rhombohedral BaTiO3 (R3m), Fe on the Ti site, at the chemical-potential limit giving the lowest formation energy, Δμ(Fe) = -3.17 eV, Δμ(Ti) = -8.9 eV (elemental references); r2SCAN with HSE06 band edges (remark: not checked against measurements); formation energy with Fermi level at valence band top (charge +2) -1.39 eV; formation energy with Fermi level at valence band top (charge +1) -0.58 eV; formation energy with Fermi level at valence band top (charge 0) 0.81 eV; formation energy with Fermi level at valence band top (charge -1) 2.16 eV; formation energy with Fermi level at valence band top (charge -2) 5.06 eV; formation energy with Fermi level in mid gap 0.18 eV
sphalerite-type CdTe, Ti in an interstitial position, best-case growth conditions for incorporation, μ_Ti = -0.69 eV with the elemental standard state as zero; r2SCAN+rVV10 with HSE06 band edges (remark: a lower state may be missing; an unsure finite-size correction; not checked against measurements); formation energy with Fermi level at valence band top (charge +3) -0.30 eV
ZrSiO4 (I41/amd), vanadium (V, which isn't a vacancy) on Zr's site, in the growth that favours it most, with chemical potentials relative to the elements of -4.04 eV for V and -7.63 eV for Zr; r2SCAN with HSE06 band edges (remark: not checked against measurements); formation energy with Fermi level at valence band top (charge +1) 0.10 eV; formation energy with Fermi level at valence band top (charge 0) 1.91 eV; formation energy with Fermi level at valence band top (charge -1) 4.81 eV; formation energy with Fermi level at valence band top (charge -2) 9.93 eV; formation energy with Fermi level in mid gap 1.59 eV
Bi3SbTe6 (R-3m), P on Te's site, an ordered alloy, on the 6c site with 3 Bi neighbours at a mean 3.07 Å, in the growth that favours it most, with chemical potentials relative to the elements of 0 eV for P and -0.22 eV for Te; r2SCAN+rVV10 with HSE06 band edges + a hydrogenic model with r2SCAN's band mass (remark: not checked against measurements); formation energy with Fermi level at valence band top (charge 0) 1.17 eV
A-type La2O3, Co in an interstitial position, μ_i = μ_i(pure element) for every species; HSE06 (remark: a lower state may be missing; a hybrid suits this metal reservoir poorly; not checked against measurements); formation energy with Fermi level at valence band top (charge 0) 3.44 eV; formation energy with Fermi level at valence band top (charge -1) 7.80 eV; formation energy with Fermi level at valence band top (charge -3) 17.73 eV
GaAl3P4 (P-43m), Rh on Ga's site, an ordered alloy, in the growth that favours it most, with chemical potentials relative to the elements of -1.3 eV for Rh and -0.59 eV for Ga; r2SCAN with HSE06 band edges (remark: not checked against measurements); formation energy with Fermi level at valence band top (charge +2) 1.66 eV; formation energy with Fermi level at valence band top (charge +1) 1.93 eV; formation energy with Fermi level at valence band top (charge 0) 2.81 eV; formation energy with Fermi level at valence band top (charge -1) 4.11 eV; formation energy with Fermi level at valence band top (charge -2) 6.46 eV; formation energy with Fermi level in mid gap 2.81 eV
fluorite CaF2, Au on the Ca site, at the chemical-potential limit giving the lowest formation energy, Δμ(Au) = 0 eV, Δμ(Ca) = -9.34 eV (elemental references); r2SCAN with HSE06 band edges (remark: not checked against measurements); formation energy with Fermi level at valence band top (charge +2) -2.62 eV; formation energy with Fermi level at valence band top (charge +1) -1.50 eV; formation energy with Fermi level at valence band top (charge 0) 1.21 eV; formation energy with Fermi level at valence band top (charge -1) 5.58 eV; formation energy with Fermi level at valence band top (charge -2) 13.10 eV; formation energy with Fermi level in mid gap 0.85 eV
rhombohedral LiNbO3 (R3c), Rh on the Nb site, at the chemical-potential limit giving the lowest formation energy, Δμ(Rh) = -0.69 eV, Δμ(Nb) = -7.72 eV (elemental references); r2SCAN with HSE06 band edges (remark: a lower state may be missing; the defect may not keep this charge in a larger cell; not checked against measurements); formation energy with Fermi level at valence band top (charge -4) 16.56 eV
Al4Sb3As (P-43m), La on Al's site, an ordered alloy, in the growth that favours it most, with chemical potentials relative to the elements of -2.54 eV for La and 0 eV for Al; r2SCAN+rVV10 with HSE06 band edges (remark: not converged with the cell's size; not checked against measurements); formation energy with Fermi level at valence band top (charge +1) 2.38 eV; formation energy with Fermi level at valence band top (charge 0) 2.43 eV; formation energy with Fermi level in mid gap 2.43 eV
Ge4 S1 Se3 (P-1), Bi on the S site, alloy with ordered site occupancies, growth conditions best suited to forming the defect, μ_Bi − μ_Bi(elemental) = -0.37 eV, μ_S − μ_S(elemental) = -0.6 eV; r2SCAN+rVV10 with HSE06 band edges (remark: not checked against measurements); formation energy with Fermi level at valence band top (charge +1) 1.67 eV; formation energy with Fermi level at valence band top (charge 0) 1.98 eV; formation energy with Fermi level at valence band top (charge -1) 2.29 eV; formation energy with Fermi level in mid gap 1.56 eV
Hf1 O4 Zr1 (P-1), W on the Zr site, alloy with ordered site occupancies, growth conditions best suited to forming the defect, μ_W − μ_W(elemental) = 0 eV, μ_Zr − μ_Zr(elemental) = -4.94 eV; r2SCAN with HSE06 band edges (remark: an unsure finite-size correction; not checked against measurements); formation energy with Fermi level at valence band top (charge -4) 21.24 eV
In3AlAs4 (P-43m), Te on As's site, an ordered alloy, in the growth that favours it most, with chemical potentials relative to the elements of -0.35 eV for Te and -0.2 eV for As; r2SCAN+rVV10 with HSE06 band edges (remark: not checked against measurements); formation energy with Fermi level at valence band top (charge +1) -0.50 eV; formation energy with Fermi level in mid gap 0.02 eV
Mg1 O2 Zn1 (Pmc2_1), Pt on the Zn site, alloy with ordered site occupancies, growth conditions best suited to forming the defect, μ_Pt − μ_Pt(elemental) = 0 eV, μ_Zn − μ_Zn(elemental) = -2.13 eV; r2SCAN with HSE06 band edges (remark: the host itself is unstable; the chemical potentials are unsure; not checked against measurements); formation energy with Fermi level at valence band top (charge +1) 0.75 eV; formation energy with Fermi level at valence band top (charge 0) 3.12 eV; formation energy with Fermi level at valence band top (charge -1) 6.13 eV; formation energy with Fermi level at valence band top (charge -2) 9.86 eV; formation energy with Fermi level in mid gap 2.69 eV
Bi1 Sb1 Te3 (P2/m), Pd on the Bi site, alloy with ordered site occupancies, growth conditions best suited to forming the defect, μ_Pd − μ_Pd(elemental) = -0.87 eV, μ_Bi − μ_Bi(elemental) = -0.54 eV; r2SCAN+rVV10 with HSE06 band edges (remark: an unsure finite-size correction; not checked against measurements); formation energy with Fermi level at valence band top (charge 0) 1.30 eV; formation energy with Fermi level at valence band top (charge -1) 1.39 eV; formation energy with Fermi level at valence band top (charge -2) 1.87 eV; formation energy with Fermi level at valence band top (charge -3) 2.21 eV; formation energy with Fermi level in mid gap 1.09 eV
LiNbO3-type LiTaO3, Sr on the Ta site, at the chemical-potential limit giving the lowest formation energy, Δμ(Sr) = -6.01 eV, Δμ(Ta) = -8.51 eV (elemental references); r2SCAN with HSE06 band edges (remark: not converged with the cell's size; not checked against measurements); formation energy with Fermi level at valence band top (charge -3) 11.57 eV; formation energy with Fermi level in mid gap 3.42 eV
Al1 As8 Ga7 (F-43m), Er on the Al site, alloy with ordered site occupancies, growth conditions best suited to forming the defect, μ_Er − μ_Er(elemental) = -2.62 eV, μ_Al − μ_Al(elemental) = -0.34 eV; r2SCAN with HSE06 band edges (remark: the guest's 4f shell is frozen; not checked against measurements); formation energy with Fermi level at valence band top (charge 0) 2.24 eV; formation energy with Fermi level in mid gap 2.24 eV
Mg1 Se8 Zn7 (F-43m), B on the Mg site, alloy with ordered site occupancies, growth conditions best suited to forming the defect, μ_B − μ_B(elemental) = -0.17 eV, μ_Mg − μ_Mg(elemental) = -2.64 eV; r2SCAN with HSE06 band edges + a hydrogenic model with r2SCAN's band mass (remark: not checked against measurements); formation energy with Fermi level at valence band top (charge 0) 2.27 eV
B1 N1 (F-43m), Ba on the B site, at the chemical-potential limit giving the lowest formation energy, Δμ(Ba) = -1.2 eV, Δμ(B) = -1.6 eV (elemental references); r2SCAN with HSE06 band edges (remark: not converged with the cell's size; not checked against measurements); formation energy with Fermi level at valence band top (charge -1) 21.96 eV; formation energy with Fermi level in mid gap 19.07 eV
monoclinic As2Se3 (P21/c), Er on As's site, on the 4e site with 3 Se neighbours at a mean 2.42 Å, with chemical potentials relative to the elements of 0 eV for Er and 0 eV for As; r2SCAN+rVV10 with HSE06 band edges (remark: a lower state may be missing; not converged with the cell's size; the guest's 4f shell is frozen; not checked against measurements); formation energy with Fermi level at valence band top (charge +2) -4.38 eV; formation energy with Fermi level at valence band top (charge +1) -3.86 eV; formation energy with Fermi level at valence band top (charge 0) -3.76 eV; formation energy with Fermi level in mid gap -3.76 eV
S3 Se1 Zn4 (P-43m), Bi on the S site, alloy with ordered site occupancies, growth conditions best suited to forming the defect, μ_Bi − μ_Bi(elemental) = 0 eV, μ_S − μ_S(elemental) = -1.97 eV; r2SCAN with HSE06 band edges (remark: not checked against measurements); formation energy with Fermi level at valence band top (charge +2) 0.45 eV; formation energy with Fermi level at valence band top (charge +1) 0.77 eV; formation energy with Fermi level at valence band top (charge 0) 1.93 eV; formation energy with Fermi level at valence band top (charge -1) 3.62 eV; formation energy with Fermi level in mid gap 1.93 eV
β-Si3N4, Ta on the Si site, at the chemical-potential limit giving the lowest formation energy, Δμ(Ta) = -1.67 eV, Δμ(Si) = -1.6 eV (elemental references); r2SCAN with HSE06 band edges (remark: an unsure finite-size correction; not checked against measurements); formation energy with Fermi level at valence band top (charge -3) 17.05 eV
zincblende CdS, Pd in an interstitial position, best-case growth conditions for incorporation, μ_Pd = -0.14 eV with the elemental standard state as zero; r2SCAN with HSE06 band edges (remark: a lower state may be missing; not checked against measurements); formation energy with Fermi level at valence band top (charge +2) 0.32 eV; formation energy with Fermi level at valence band top (charge +1) 0.52 eV; formation energy with Fermi level at valence band top (charge 0) 1.48 eV; formation energy with Fermi level in mid gap 1.48 eV
alpha-As2Te3 (C2/m), Ba on the As site, Wyckoff position 4i, 3-fold coordinated by Te at 2.67 Å on average, Δμ_i = 0 for all elements (elemental references); HSE06 (remark: a lower state may be missing; not converged with the cell's size; not checked against measurements); formation energy with Fermi level at valence band top (charge +1) -2.74 eV
B-Nb2O5 (C2/c), interstitial Ar, in the growth that favours it most, with chemical potentials relative to the elements of 0 eV for Ar; r2SCAN with HSE06 band edges (remark: a lower state may be missing; the guest may have taken a host atom's site; not checked against measurements); formation energy with Fermi level at valence band top (charge +3) -0.84 eV; formation energy with Fermi level at valence band top (charge +2) 0.80 eV